Simulation summary

formula, system, theory, length of the newly formed Si-O bond in the product [Å]
α-cristobalite SiO2(101) with 4.9 single silanols per nm², "reaction O-H* + Si2Cl6 → O-Si(SiCl3)Cl2* + HCl (first ligand exchange; SiCl3 = trichlorosilyl), 1.63 nm² cell", r2SCAN+rVV10, 1.60